DFT results

Cu interstitial at the graded Si(110)/SiO2 interface, 0.8×10¹⁴ per cm² | r²SCAN (remark: another sort of site lies lower; a nearly equal site gives another shift; includes band bending; an idealized interface; this method failed its lab check) | electron potential energy step due to the dopant, SiO2 side minus Si side -0.21 eV
InxGa1−xAs (x = 0.375)/In0.0625Al0.9375As0.4375P0.5625 heterojunction, strained to GaAs (001) | HSE06 with spin–orbit coupling | conduction band offset of In0.0625Al0.9375As0.4375P0.5625 with respect to In0.375Ga0.625As 0.244 eV | valence band offset of In0.375Ga0.625As with respect to In0.0625Al0.9375As0.4375P0.5625 0.864 eV | calculated band gap of In0.375Ga0.625As 0.823 eV | calculated band gap of In0.0625Al0.9375As0.4375P0.5625 1.932 eV
In-for-Si substitution at the abrupt interface of SiO2 with (001)-oriented Si, 1.69×10¹⁴ per cm² | r²SCAN (remark: energies inside the insulator are largely the cost of charging the slab; an idealized interface; this method failed its lab check) | total energy with the impurity replacing Si in the interior of Si minus that with it at the main interface site 0.10 eV | relative energy ΔE (Si site, Si atomic layer 6, main interface site = 0) 0.04 eV | dopant energy on the Si lattice site in the third Si atomic layer from the interface, relative to the primary interface site 0.00 eV | energy for Si-site substitution in the second atomic layer of Si with respect to the main interfacial site 0.11 eV | relative energy when substituting for Si in the first Si atomic layer (main interface site = 0) 0.97 eV | energy at the Si site in bulk SiO2 relative to the main interface site 5.44 eV
P4/nmm PrSF(001) on P4/nmm ThOS(001) | r2SCAN+rVV10 with HSE06 band edges (remark: 4f levels left out) | valence band offset of PrSF with respect to ThOS -0.38 eV | conduction band offset of PrSF with respect to ThOS -0.15 eV